bare, unpassivated (10-10) AlN, surface Al atom (bonded to 3 N, and to F of the adsorbate; 0.1 Å above the adsorbate-free surface's top heavy atom; one of 2 alike) beside reacted NF3 (split into N (on N) and 3 × F (on Al)), coverage 1.08 per nm² / r²SCAN ΔSCF on r²SCAN+rVV10 geometries (remark: its lab check passed, but had no case like this; other products may be lower) / E_B(Al 2p3/2) − E_B(substrate Al 2p3/2) 0.64 eV / Al 2p3/2 CLS in the initial-state approximation, relative to the substrate peak 0.13 eV / final-state (screening) contribution to the Al 2p3/2 binding energy shift from the substrate line 0.51 eV